Calculated properties

ZnPtTi [Cmcm] by DFT-r2SCAN => colour parameter L* 78, a* coordinate in CIELAB color space -1, b* (CIELAB color) 5, C* value in CIELAB color space 5
In$_{3}$Pd$_{4}$Sr$_{2}$Sb [P$\bar{4}$m2] by DFT-r2SCAN => colour parameter L* 86, a* coordinate in CIELAB color space -2, b* (CIELAB color) 16, C* value in CIELAB color space 16
Al$_{3}$Au$_{2}$Ca [C2/m] by DFT-r2SCAN => colour parameter L* 79, a* coordinate in CIELAB color space 7, b* (CIELAB color) 8, C* value in CIELAB color space 11
Pt$_{4}$Pd$_{3}$Mo$_{2}$ [C2/m] by DFT-r2SCAN => colour parameter L* 86, a* coordinate in CIELAB color space -3, b* (CIELAB color) -2, C* value in CIELAB color space 3
MgGe$_{2}$ [R$\bar{3}$m] by DFT-r2SCAN => colour parameter L* 74, a* coordinate in CIELAB color space -2, b* (CIELAB color) -5, C* value in CIELAB color space 5
YCaS$_{2}$ [P6$_{3}$/mmc] by DFT-r2SCAN => colour parameter L* 49, a* coordinate in CIELAB color space 15, b* (CIELAB color) 31, C* value in CIELAB color space 34
MgRuRhSi [F-43m] by DFT-r2SCAN => colour parameter L* 72, a* coordinate in CIELAB color space -4, b* (CIELAB color) 2, C* value in CIELAB color space 4
Rh$_{3}$LuB [Pm$\bar{3}$m] by DFT-r2SCAN => colour parameter L* 79, a* coordinate in CIELAB color space 2, b* (CIELAB color) -7, C* value in CIELAB color space 7